bare a-InGaZnO₄, surface O atom (bonded to Ga, and to Si of the adsorbate; 0.3 Å above the adsorbate-free surface's top heavy atom) beside reacted SiH(NMe2)3 (split into C6H18N3Si (on O and Zn) and H (on Ga)), adsorbed at an areal density of 0.86/nm²
functional: r2SCAN ΔSCF on r2SCAN+rVV10 geometries
remark: its lab check passed, but had no case like this; one small patch, and a learned potential made the glass; other products may be lower
O 1s core ionization energy (relative to the vacuum level of the surface with no adsorbate, calibrated using one experimental peak): 536.91 eV
O 1s CLS relative to the substrate component: 0.87 eV
O 1s BE shift from the substrate line (initial-state part only): -0.10 eV
final-state contribution to the O 1s core-level shift relative to the substrate peak: 0.97 eV

tBuCOOH adsorbed on α-cristobalite SiO2(101) with 2.4 OSiMe3 and 2.4 OH per nm², 0.61 intact molecules per nm²
functional: rev-vdW-DF2//r2SCAN+rVV10
remark: not checked against measurements; one of several forms of this termination; at best metastable, as a reacted form is lower in r2SCAN+rVV10
energy of adsorption, negative when adsorption is favorable: -0.65 eV